Computed values

- SiO₂ (amorphous, surface OH: 4.1 nm⁻²), band of the Si-O stretch of O bonded to Hf and Si (mixed with the symmetric Hf-O stretch of O bonded to Hf and Si; motion of the slab's own bonds; the higher in wavenumber of 2 such; one mode per cell) at the reacting site after the step (O)2HfCl2* + H2O → (O)2HfCl(OH)* + HCl (earlier: HfCl4 binds at O-H and loses Cl as HCl, then the grafted group loses Cl as HCl to another O-H), computational cell 1.5 nm² in area: GGA-PBEsol (remark: not checked against measurements; one small patch, and a learned potential made the glass; the product may have lower forms; rough, from few k-points) integrated IR absorption intensity per cell, summed over both in-plane polarisations 290 km/mol
- Si(110) covered with hydrogen except at the reacting site, band of the Si-H stretch of SiH bonded to three Si (2 modes per cell) beside the reacting site before the step Si2H6(g) → SiH3* + SiH3* (at two bonded surface atoms (bare Ge and bare Ge)), computational cell 1.3 nm² in area: GGA-PBEsol (remark: not checked against measurements; rough, from few k-points) integrated IR absorption intensity per cell, summed over both in-plane polarisations 160 km/mol